Calculated properties

Zr3In (space group Pm-3m) was studied in r2SCAN meta-GGA, where its minimum zirconium–indium bond distance d_min equals 3.16 Å and its nearest-neighbour spacing d(Zr–Zr) equals 3.16 Å.

monoclinic MnPuCl6 (space group C2/m, monoclinic) was studied in r²SCAN+U+rVV10, where its minimum manganese–chlorine bond distance d_min equals 2.51 Å and its minimum plutonium–chlorine bond distance d_min equals 2.58 Å.